Simulation summary

Q: What does r²SCAN give for one hydrogen atom at an oxygen vacancy site in amorphous InGaZnO4 with a low density of 5.24 g/cm³ (total charge 0, r(H–In) = 1.78 Å, r(H–Zn) = 1.88 Å, r(H···O) = 2.44 Å to the nearest O) (remark: a learned potential made the glass)?
A: The net Bader charge of H is -0.45 e.